Calculations on C2TaTi (space group No. 187) with r²SCAN yield a resistivity times mean free path, ρλ (in the basal plane) of 21.56 10⁻¹⁶ Ω m² and a resistivity times mean free path, ρλ (along c) of 7.485 10⁻¹⁶ Ω m².
With GGA-PBEsol, we obtain for Mo (space group Im-3m) (+3% uniaxial strain along [111]) a resistivity times mean free path, ρλ (in the basal plane) of 5.988 10⁻¹⁶ Ω m², a resistivity times mean free path, ρλ (along c) of 5.875 10⁻¹⁶ Ω m², an energy relative to the unstrained cell of 11.09 meV/atom and a uniaxial stress, positive in tension of 7.137 GPa.
With r²SCAN, we obtain for MoSi2-type CuHf2 (space group No. 139) a resistivity times mean free path, ρλ (in the basal plane) of 16.31 10⁻¹⁶ Ω m² and a resistivity times mean free path, ρλ (along c) of 28.11 10⁻¹⁶ Ω m².
With GGA-PBEsol, we obtain for beta-AlCo (-1.6% biaxial strain in the (001) plane) a resistivity times mean free path, ρλ (in the basal plane) of 18.85 10⁻¹⁶ Ω m², an energy relative to the unstrained cell of 5.762 meV/atom and a mean in-plane stress, positive in tension of -4.975 GPa.
Calculations on face-centered cubic Al (+1.6% biaxial strain in the (111) plane) with GGA-PBE yield a resistivity times mean free path, ρλ (in the basal plane) of 4.903 10⁻¹⁶ Ω m² and a resistivity times mean free path, ρλ (along c) of 5.293 10⁻¹⁶ Ω m².
Calculations on CNbTi (space group No. 156) with GGA-PBEsol yield a resistivity times mean free path, ρλ (in the basal plane) of 8.120 10⁻¹⁶ Ω m² and a resistivity times mean free path, ρλ (along c) of 9.533 10⁻¹⁶ Ω m².
With GGA-PBE, we obtain for Ti (space group Fm-3m) (-0.8% biaxial strain in the (111) plane) a resistivity times mean free path, ρλ (in the basal plane) of 5.508 10⁻¹⁶ Ω m², a resistivity times mean free path, ρλ (along c) of 5.293 10⁻¹⁶ Ω m², an energy relative to the unstrained cell of 1.349 meV/atom and a mean in-plane stress, positive in tension of -1.782 GPa.
Calculations on fluorite-type PtSn2 (+1.5% uniaxial strain along [111]) with r²SCAN yield a resistivity times mean free path, ρλ (in the basal plane) of 14.80 10⁻¹⁶ Ω m², a resistivity times mean free path, ρλ (along c) of 14.08 10⁻¹⁶ Ω m², an energy relative to the unstrained cell of 1.031 meV/atom and a uniaxial stress, positive in tension of 0.972 GPa.
Calculations on BNbTi (space group No. 156) with r²SCAN yield a resistivity times mean free path, ρλ (in the basal plane) of 10.75 10⁻¹⁶ Ω m², a resistivity times mean free path, ρλ (along c) of 33.55 10⁻¹⁶ Ω m², a Poisson's ratio (Hill average) of 0.286, a longitudinal speed of sound in a polycrystal of 6.338 km/s, a transverse speed of sound in a polycrystal of 3.469 km/s and an elastic Debye temperature of 472.4 K.
Calculations on NiAs-type SnCu (space group P63/mmc) (at 4 GPa) with GGA-PBEsol yield a resistivity times mean free path, ρλ (in the basal plane) of 8.306 10⁻¹⁶ Ω m² and a resistivity times mean free path, ρλ (along c) of 10.11 10⁻¹⁶ Ω m².
Calculations on Hf2Pd (space group No. 139) (+1% biaxial strain in the (001) plane, other dimensions held) with r²SCAN yield a resistivity times mean free path, ρλ (in the basal plane) of 12.09 10⁻¹⁶ Ω m², a resistivity times mean free path, ρλ (along c) of 12.79 10⁻¹⁶ Ω m², an energy relative to the unstrained cell of 3.908 meV/atom and a mean in-plane stress, positive in tension of 3.203 GPa.
Calculations on WMoCV (space group P3m1) with GGA-PBEsol yield a resistivity times mean free path, ρλ (in the basal plane) of 5.999 10⁻¹⁶ Ω m² and a resistivity times mean free path, ρλ (along c) of 49.79 10⁻¹⁶ Ω m².
With r²SCAN, we obtain for CsCl-type AuLu (+3% biaxial strain in the (001) plane) a resistivity times mean free path, ρλ (in the basal plane) of 10.63 10⁻¹⁶ Ω m², a resistivity times mean free path, ρλ (along c) of 11.92 10⁻¹⁶ Ω m² and a mean in-plane stress, positive in tension of 3.879 GPa.
Calculations on epsilon-H2Zr with GGA-PBEsol yield a resistivity times mean free path, ρλ (in the basal plane) of 19.83 10⁻¹⁶ Ω m² and a resistivity times mean free path, ρλ (along c) of 17.85 10⁻¹⁶ Ω m².
Calculations on AlNiPt (space group No. 107) with r²SCAN yield a resistivity times mean free path, ρλ (in the basal plane) of 9.581 10⁻¹⁶ Ω m² and a resistivity times mean free path, ρλ (along c) of 9.756 10⁻¹⁶ Ω m².
With r²SCAN, we obtain for As3MoTaW (space group No. 156) a resistivity times mean free path, ρλ (in the basal plane) of 15.86 10⁻¹⁶ Ω m², a resistivity times mean free path, ρλ (along c) of 10.65 10⁻¹⁶ Ω m², a Poisson's ratio (Hill average) of 0.258, a longitudinal speed of sound in a polycrystal of 5.502 km/s, a transverse speed of sound in a polycrystal of 3.140 km/s and an elastic Debye temperature of 407.7 K.
With r²SCAN, we obtain for CsCl-type YZn (+2% biaxial strain in the (001) plane) a resistivity times mean free path, ρλ (in the basal plane) of 11.27 10⁻¹⁶ Ω m², a resistivity times mean free path, ρλ (along c) of 12.09 10⁻¹⁶ Ω m², an energy relative to the unstrained cell of 5.897 meV/atom and a mean in-plane stress, positive in tension of 2.144 GPa.
With GGA-PBEsol, we obtain for N2NbZr (space group No. 187) a resistivity times mean free path, ρλ (in the basal plane) of 18.06 10⁻¹⁶ Ω m² and a resistivity times mean free path, ρλ (along c) of 8.109 10⁻¹⁶ Ω m².
Calculations on NbP2 (space group No. 191) with GGA-PBEsol yield a resistivity times mean free path, ρλ (in the basal plane) of 6.103 10⁻¹⁶ Ω m² and a resistivity times mean free path, ρλ (along c) of 4.896 10⁻¹⁶ Ω m².
With GGA-PBEsol, we obtain for MoTaTi (space group No. 156) a resistivity times mean free path, ρλ (in the basal plane) of 9.534 10⁻¹⁶ Ω m², a resistivity times mean free path, ρλ (along c) of 5.925 10⁻¹⁶ Ω m², a Poisson's ratio (Hill average) of 0.354, a longitudinal speed of sound in a polycrystal of 5.008 km/s, a transverse speed of sound in a polycrystal of 2.378 km/s and an elastic Debye temperature of 314.1 K.
With GGA-PBEsol, we obtain for gamma-TiAl (space group P4/mmm) (at 10 GPa) a resistivity times mean free path, ρλ (in the basal plane) of 7.433 10⁻¹⁶ Ω m² and a resistivity times mean free path, ρλ (along c) of 9.680 10⁻¹⁶ Ω m².
Calculations on gamma-CMo (at 10 GPa) with GGA-PBEsol yield a resistivity times mean free path, ρλ (in the basal plane) of 14.85 10⁻¹⁶ Ω m² and a resistivity times mean free path, ρλ (along c) of 18.02 10⁻¹⁶ Ω m².
With GGA-PBEsol, we obtain for white tin (Sn) (+0.8% biaxial strain in the (001) plane) a resistivity times mean free path, ρλ (in the basal plane) of 7.841 10⁻¹⁶ Ω m², a resistivity times mean free path, ρλ (along c) of 9.050 10⁻¹⁶ Ω m² and a mean in-plane stress, positive in tension of 0.567 GPa.
With GGA-PBEsol, we obtain for Cu2NiPt (space group No. 139) a resistivity times mean free path, ρλ (in the basal plane) of 6.005 10⁻¹⁶ Ω m², a resistivity times mean free path, ρλ (along c) of 9.374 10⁻¹⁶ Ω m², a Poisson's ratio (Hill average) of 0.368, a longitudinal speed of sound in a polycrystal of 4.750 km/s, a transverse speed of sound in a polycrystal of 2.171 km/s and an elastic Debye temperature of 317.4 K.
With r²SCAN, we obtain for In (space group No. 139) (at 1 GPa) a resistivity times mean free path, ρλ (in the basal plane) of 6.743 10⁻¹⁶ Ω m² and a resistivity times mean free path, ρλ (along c) of 7.579 10⁻¹⁶ Ω m².
Calculations on niccolite (AsNi) with GGA-PBEsol yield a resistivity times mean free path, ρλ (in the basal plane) of 8.465 10⁻¹⁶ Ω m² and a resistivity times mean free path, ρλ (along c) of 7.621 10⁻¹⁶ Ω m².
With r²SCAN, we obtain for NbRe2 (space group No. 139) a resistivity times mean free path, ρλ (in the basal plane) of 5.676 10⁻¹⁶ Ω m² and a resistivity times mean free path, ρλ (along c) of 7.491 10⁻¹⁶ Ω m².